HSEsol+SOC gives the (001) surface of monoclinic Bi₂Ca₃Pd₄ (C2/m, #12) (8.9 Å thick film) a density of states within about 0.2 eV of the Fermi energy of 0.234 states/eV per atom.
HISS gives a (110) film of LaCoPdP2 (about 8 Å thick ({100} on the underlying tetragonal axes)) a work function φ of 4.16 eV.
r2SCAN predicts that the (001) surface of orthorhombic Au₃Yb (Pmmn, #59) (15.6 Å thick film) has an E_surf of 0.98 J m-2.
r2SCAN predicts that the (110) surface of tetragonal AgCa₂Y (P4mm, #99) (10.3 Å thick film) has a computed band gap E_g of 0.00 eV.
HISS gives the (010) surface of monoclinic AuBaScSe₃ (P2₁/m, #11) (4.1 Å thick film) a conduction band minimum below the vacuum level of 3.19 eV.
r2SCAN+D3(BJ) predicts that Ga substituting for Si in CdI2-type SiS2 (P-3m1) (1 in 9) has a lattice parameter a of 3.283 Å, a unit-cell parameter c of 5.877 Å, an average distance from the dopant site to its 6 nearest neighbors of 2.407 Å and an atomic volume change ΔΩ/Ω_0 of 1.017 %.
HISS predicts that a tin atom occupying a lead lattice site (SnPb) in a sheet of lead iodide (substitution level 1/12) has an E_vac − E_VBM of 6.85 eV.
PBEsol gives a cadmium atom occupying a magnesium lattice site (CdMg) (14-fold site) in tetragonal GeLa₄Mg₃ (P4/mmm, #123) (substitution level 1/12) a density of states within about 0.4 eV of the Fermi energy of 0.971 states/eV per atom.
HSE06 gives the (10-11) surface of rhombohedral Au₂Pd (R-3m, #166) (6.1 Å thick film) a work function φ of 4.96 eV.
HSE06 gives a lutetium atom occupying a vanadium lattice site (Lu_V) in scheelite-type scandium vanadate (I4₁/a, #88) (substitution level 1/8) (remark: doubtful: it includes the strain energy of another functional's geometry) a ΔE_sub of 3.58 eV.
r2SCAN-L gives orthorhombic CaPd₄Sb₃Sr₂ (C222, #21) a density of states within about 0.4 eV of the Fermi energy of 0.456 states/eV per atom.
r2SCAN+D3(BJ)-ATM gives hexagonal AgAlY (P-6m2, #187) a heat of formation of -0.45 eV atom⁻¹.
HSE06 gives the (001) surface of inverse perovskite Ba₃OSi (14.8 Å thick film) an E_surf of 0.44 J m-2.
PBEsol predicts that Y3Zn2Al3 (Cmcm) (remark: without LO-TO splitting) has a highest optical phonon frequency at Γ of 307 1/cm.
PBEsol predicts that the (010) surface of monoclinic AlNaSe₂ (C2/c, #15) (8.8 Å thick film) has a conduction band minimum below the vacuum level of 3.15 eV.
HSE06 gives the (110) surface of cubic H₆KRhSr (F-43m, #216) (8.1 Å thick film) a height difference between the highest and lowest nuclei in the film of 7.628 Å and a minimum interatomic distance of 1.633 Å.
r2SCAN gives a neutral Ga vacancy (site 1 of 6) in Ga4AsSb3 (Cm) (32-atom cell) a mean outward relaxation of the nearest neighbours around the defect of -0.248 Å and a maximum host-atom displacement of 0.348 Å.
PET-OMat-S (machine-learned potential) gives the (11-20) surface of rhombohedral NaSe₂Sm (R-3m, #166) (6.3 Å thick film) an E_surf of 0.73 J m-2.
PBEsol gives a sulfur atom occupying a carbon lattice site (SC) in tetragonal CSi₅ (P-4m2, #115) (substitution level 1/8) a ΔE_sub of -0.79 eV.
r2SCAN+D3(BJ)-ATM gives the (110) surface of MgSc3Ru2 (P4/mmm) (4.5 Å film) (remark: doubtful) a density of states within about 0.2 eV of the Fermi energy of 0.717 states/eV per atom.
HSE06 gives a neutral hafnium vacancy (VHf) in hexagonal Al₃Hf₂Pd (P6₃/mmc, #194) (36-atom supercell, elemental reference states) (remark: doubtful: it includes the strain energy of another functional's geometry) a defect formation enthalpy ΔH_f of 2.52 eV.
r2SCAN50 gives a neutral mercury vacancy (VHg) (site 1 of 2) in monoclinic Cl₆Hg₃Se₂Zr (P2₁/c, #14) (supercell of 24 atoms) (remark: doubtful) a computed largest energy gap near the Fermi level of 4.846 eV.
BLYP predicts that the (001) surface of cubic CHf₂ (Fd-3m, #227) (13.8 Å thick film) has a work function φ of 2.85 eV.
HISS predicts that trigonal As₈Ga₉N (P31m, #157) has a computed largest energy gap near the Fermi level of 0.706 eV and a computed gap between the highest occupied and lowest unoccupied levels of 0.706 eV.
r2SCAN+rVV10 predicts that a lead atom occupying an antimony lattice site (PbSb) (site 2 of 2) in a sheet of InSbSe (substitution level 1/12) has a computed largest energy gap near the Fermi level of 1.062 eV and a computed gap between the highest occupied and lowest unoccupied levels of 0.350 eV.
HSE03 predicts that the (100) surface of tetragonal MgSSe₂Zn₂ (I-4m2, #119) (6.0 Å thick film) has a computed min. direct gap of 2.965 eV.
r2SCAN gives the (001) surface of monoclinic Pt₂Rh₂Ti₃ (C2/m, #12) (12.6 Å thick film) a work function φ of 4.41 eV.
HISS gives the (11-20) surface of trigonal MgPb₂S₂Se (P-3m1, #164) (8.1 Å thick film) a computed band gap E_g of 2.55 eV.
SevenNet-0 (machine-learned potential) gives CdHg2ZnS4 (I-42m) a c44 of 24.29 GPa, a Hill-averaged Poisson ratio of 0.361, a longitudinal sound velocity v_l (polycrystalline) of 3.586 km s⁻¹, a v_t (polycrystal) of 1.673 km s⁻¹ and a Debye temperature (elastic) of 191.7 K.
WC predicts that a neutral interstitial nitrogen atom (Nᵢ) in tetragonal InMg₁₄Sn (P4/mmm, #123) (32-atom supercell, elemental reference states) (remark: doubtful: it includes the strain energy of another functional's geometry) has a defect formation enthalpy ΔH_f of -2.00 eV.
r2SCAN predicts that the (010) surface of monoclinic Cs₂HPbSb (P2₁/m, #11) (9.3 Å thick film) has a computed band gap E_g of 0.21 eV.
r2SCAN+rVV10 predicts that the (10-11) surface of rhombohedral NiPt₂Si₄ (R-3m, #166) (9.7 Å thick film) has an E_surf of 1.43 J m-2.